{"compound": "thermal ALD of HfN on Hf/N-terminated HfN(100) from Hf(N(CH3)2)4, then H2, then NH3", "system": "doses: 10 Pa for 2 s then 100 Pa for 10 s then 100 Pa for 10 s, with 5 s purges", "method": "a mean-field microkinetic model on rev-vdW-DF2 (worse than guessing on published processes)", "remark": "this model missed its lab check; the model lacks some of a nitride's states, so a lack of growth may be false; growth from the precursor alone may be false; the model has no sink for the precursor's carbon, so any that stays limits growth; unlimited, CVD-like growth from an endless supply of gas, off the film's composition, with solid C favoured; the amount may depend on the film's assumed reach", "net GPC (Hf, 400 °C) [atoms/nm²]": 3.1, "net GPC (N, 400 °C) [atoms/nm²]": 4.1}